Calculated properties

Hf2B3 in Cmcm, #63, Au_i defect by r2SCAN → M_tot(host cell + one Au atom) − M_tot(host cell) 0.00 μB